4H-SiC (P63mc), Ti on Si's site, on the quasi-cubic site of Si, net spin 0 μB at charge 0 and 1 μB at charge -1
functional: DD-r2SCAN
remark: such barriers missed their lab check, and real ones can be far lower
electron capture barrier Eb (classical, CCD, initial charge state q = 0): 0.00 eV
Marcus barrier for electron capture in charge state 0: 0.00 eV

isolated neutral Cu–Sn atom pair, sign convention: + for a positive Sn end, state: lowest found
functional: scalar-relativistic r2SCAN
permanent dipole moment (PDM) at R = 2.2 Å: -0.72 D

Cl-passivated Si₀.₅Ge₀.₅(001)-(2×1) strained to the Si lattice constant (−2.0%), reaction SiCl2(g) + Cl* → SiCl3* (insertion in a surface bond) at a surface Si atom, surface supercell of 2.36 nm²
functional: transition-state theory on HSE06-D3(BJ)//r2SCAN+rVV10
remark: not checked against measurements; one random arrangement of the alloy
log10 r (r in s⁻¹ per free site), from the gas phase at 1 Torr and 400 °C: 1.0
log10 r (r in s⁻¹ per free site), from the gas phase at 1 Torr and 600 °C: 1.1
log10 r (r in s⁻¹ per free site), from the gas phase at 1 Torr and 800 °C: 1.2
log10 r (r in s⁻¹ per free site), from the gas phase at 1 Torr and 1000 °C: 1.3
common logarithm of the rate constant in s⁻¹ for the adsorbed reactant to cross the barrier at 400 °C: 9.0
common logarithm of the rate constant in s⁻¹ for the adsorbed reactant to cross the barrier at 600 °C: 9.6

Ru(0001), with a quarter layer of O in hcp hollows (2×2), reaction BuSH → SBu* + H* (by S-H scission, with the H going to the surface's O; BuSH = butanethiol), 1.01 nm² cell
functional: rev-vdW-DF2//r2SCAN+rVV10
remark: not checked against measurements
reaction energy with the products still adsorbed and the surface annealed, referenced to the separated reactants: -2.00 eV

Zn-Si co-doped wurtzite AlN with 8.33% Zn and 8.33% Si on the cation sites, (0001) film, in-plane biaxial strain -2%, a single quasi-random Al₄₀Zn₄Si₄N₄₈ configuration
functional: r2SCAN meta-GGA
remark: not checked against measurements
static dielectric tensor component ε11 = ε22 at constant strain (3 ∥ c): 7.83
ε33^S (static): 9.25

reaction of 2 Ni(CO)₄(g) with 3 SiH₂I₂(g) to give Ni₂Si(s), 2 SiHI₃(g), 8 CO(g) and 2 H₂(g)
functional: ωB97M(2) with measured sublimation enthalpies and rev-vdW-DF2's formation energy of the solid
remark: the same calculation in ωB97M-V missed its lab check
heat of reaction at 298 K (ΔH): 6.20 eV

monoclinic ZrO2 (P21/c), interstitial C, charge -1, spin 1/2, about C1 symmetry, nucleus: O with 1 C at 1.40 Å and 3 Zr at 2.12 to 2.34 Å, 1.4 Å from the atom with the most spin
functional: PBEsol on HSE06 geometries
remark: this charge is never the stable one
¹⁷O isotropic hyperfine coupling constant: -6.70 MHz
¹⁷O dipolar hyperfine coupling T (A∥ = a_iso + 2T): -23.2 MHz
¹⁷O quadrupole coupling constant: -4.08 MHz
∫(ρ↑ − ρ↓) dV over the atom's Voronoi cell: 0.138 electrons

AlN(10-10) + 8.6 F/nm² (adsorbed on the bare surface), reaction 1/2 F2(g) → F(surface), cell area 0.93 nm²
functional: HSE06//r2SCAN+rVV10
remark: not checked against measurements; a rebuilt layer, which a real surface needn't reach
mean ΔE_rxn from zero up to this coverage: -4.17 eV
avg. reaction energy, initial coverage 6.5 nm⁻², final coverage as stated: -3.88 eV

amorphous HfO2 with 6.7 OH per nm², reaction O-HfCl3* + H2O → O-HfCl2(OH)* + HCl (co-reactant's ligand exchange; following O-H* + HfCl4 → O-HfCl3* + HCl; the grafted Hf is bonded to one O and one OH of the surface), 1.19 nm² cell
functional: RPBE//r2SCAN+rVV10
remark: not checked against measurements; one patch of a glass that a learned potential made
ΔE_ads before reaction (negative if bound): -0.33 eV
reaction energy ΔE, separated reactants → separated products: 0.39 eV
energy of reaction from isolated reactants to isolated products, at the best site identified: 0.09 eV
reaction energy to the adsorbed product state, referenced to the separated reactants, before desorption: 0.15 eV
energy of desorption of the gaseous product: 0.24 eV

M-phase (P21/c) Hf₀.₅Zr₀.₅O₂ (110) film with 6 layers of metal ions and vacuum on both sides, interleaved Hf and Zr atomic planes, adsorbate-free
functional: PBEsol on r2SCAN+rVV10 geometries
remark: not checked against measurements
surface energy σ (mean of both faces): 1.44 J m⁻²
excess energy over the monoclinic bulk crystal (space group P21/c): 572.1 meV per cation
energy of the parent bulk crystal relative to the bulk monoclinic (P21/c) phase: 0.1 meV per cation
absolute electrostatic potential energy difference between the vacuum regions on either side of the slab: 0.01 eV

amorphous In-Zn-O with In:Zn = 2:1, O atom (bonded to 3 In; 3.34 Å from the defect) at an O vacancy (charge 0; the missing O was bonded to 3 In; nearest metals In at 1.7 Å, In at 1.8 Å, In at 2.8 Å, In at 3.3 Å and In at 3.7 Å)
functional: r2SCAN meta-GGA
remark: not checked against measurements; a learned potential made the glass; with the core hole its sign may differ
ΔEB(O 1s, initial state) with respect to the pristine-film O average: -0.32 eV
initial-state chemical shift of the O 1s XPS binding energy from the same atom's defect-free value: 0.10 eV

the gas-phase oxidative addition Ru(C2H5)Cp(CO) + Si2H6 → Ru(C2H5)(SiH3)2Cp(CO)
functional: ωB97M-V//ωB97X-D3(BJ)
ratio of the Eckart tunneling-corrected to the uncorrected rate constant for the highest TS at 100 °C: 1.2
ratio of the Eckart tunneling-corrected to the uncorrected rate constant for the highest TS at 200 °C: 1.1
ratio of the Eckart tunneling-corrected to the uncorrected rate constant for the highest TS at 300 °C: 1.1
ratio of the Eckart tunneling-corrected to the uncorrected rate constant for the highest TS at 400 °C: 1.1

bare, unpassivated NiSi(010) (space group No. 62, Pnma setting, b shortest), C atom (bonded to 3 H and C; one of 2 alike) of intact adsorbed iPrOH, adsorbed at an areal density of 0.89/nm²
functional: r2SCAN ΔSCF on r2SCAN+rVV10 geometries
remark: not checked against measurements; the thin slab distorts; the surface is metastable, as it has a lower form
initial-state part of the C 1s shift (relative to C bonded to 3 H and C in gaseous iPrOH, after adding the adsorbate-free surface's work function): 1.51 eV

CaF2 (Fm-3m), Cl on F's site
functional: HSE06 hybrid DFT
shortest Cl–F separation, defect charge +4: 1.68 Å
off-center distance of the Cl dopant, charge state +4: 1.81 Å
shortest Cl–F separation, defect charge +2: 1.83 Å
off-center distance of the Cl dopant, charge state +2: 0.04 Å

Si (001) (2×1 phase, H-capped elsewhere), band of the antisymmetric Si-H stretch of SiH3 bonded to Si (2 modes per cell) at the reacting site after the step Si2H6(g) → SiH3* + SiH3* (at the two atoms of one dimer (bare Si and bare Ge)), simulation cell of 2.4 nm²
functional: DFT (PBEsol)
remark: not checked against measurements; the product may have lower forms
per-cell infrared absorption intensity for light polarized normal to the surface: 2.9 km/mol

hydroxylated MgO(111), with 13.1 bridging OH per nm², cell area 0.92 nm²
functional: HSE06//r2SCAN+rVV10
Ev of the slab's upper half relative to E_vac: -4.51 eV
E_CBM − E_vac for the slab's top half: -0.66 eV

single Li atom on suspended single-layer 1T-PtSe₂ with one V_Se in the top face, landing site when arriving from above
functional: r2SCAN+rVV10
remark: this method missed its lab check
vertical displacement from the sheet midplane, upward positive: 1.79 Å

amorphous InGaZnO_x (In/Ga/Zn molar ratio 2/1/2), O atom (bonded to 2 In and 2 Ga; 2.49 Å from the defect) at an O vacancy holding one H (charge +1; as H on metal; the missing O was bonded to 1 In and 2 Ga; nearest metals Ga at 2.1 Å, Ga at 2.4 Å, In at 2.7 Å, Zn at 3.2 Å and Zn at 3.2 Å)
functional: r2SCAN meta-GGA
remark: not checked against measurements; a learned potential made the glass; without the cell's charged background, about 0.2 eV higher per unit of positive charge; with the core hole its sign may differ
ΔEB(O 1s, initial state) with respect to the pristine-film O average: 0.06 eV
initial-state chemical shift of the O 1s XPS binding energy from the same atom's defect-free value: -0.26 eV

amorphous SiO2 with 4.1 OH per nm², H2O adsorbed on a full inhibitor layer of butylphosphonic acid (bound by BuPO3H2 + OH* → PC4H10O3* + H2O; 3.4 per nm²), 1.45 nm² cell
functional: r2SCAN+rVV10
remark: one patch of a glass that a learned potential made; the slab has a lower form
nearest-neighbour distance from the molecule's O to surface H: 1.51 Å
nearest-neighbour distance from the molecule's H to surface O: 1.85 Å
Bader net charge of the adsorbate: 0.04 e

isolated neutral Au–Tl atom pair, lowest electronic state identified
functional: scalar-relativistic r2SCAN
highest occupied molecular orbital (HOMO) energy at r = 1.6 Å: -4.06 eV
highest occupied molecular orbital (HOMO) energy at r = 1.8 Å: -4.64 eV
highest occupied molecular orbital (HOMO) energy at r = 2 Å: -5.01 eV
highest occupied molecular orbital (HOMO) energy at r = 2.2 Å: -5.23 eV
highest occupied molecular orbital (HOMO) energy at r = 2.4 Å: -5.31 eV

Cu(CF3C(O)CC(CF3)O)(cod) adsorbed on Cu(111), cod: 1,5-cyclooctadiene
functional: rev-vdW-DF2
remark: this method missed its lab check; some starts fell apart, so it may be short-lived
formation energy with Cu(s), CH₄(g), H₂O(g), HF(g) and H₂(g) as reference species: 17.44 eV

gaseous CHCC
functional: ωB97M-V//ωB97X-D3(BJ)
remark: not checked against measurements; a ground state's spin is unsure
EA (adiabatic): 1.90 eV

(0001) TB in TaN (WC structure)
functional: r2SCAN meta-GGA
remark: not checked against measurements
grain-boundary energy γGB: 0.287 J m⁻²
V_exc per unit area: -0.07 Å

first intermediate in the aqueous oxidation of the Ge-Si bond of Ge(SiH3)(OH)2-SiH3 (a cluster model of SiGe) by HO2⁻, 2 further explicit waters, etchant at 1 mol/L, multistep oxidation; at this point: adduct
functional: ωB97M-V/SMD//B3LYP-D4
WBI of the Ge–Si bond to the leaving group: 0.93
IAO charge on the central Ge atom: 0.85 e
partial charge on the leaving silicon from intrinsic atomic orbital analysis: 0.40 e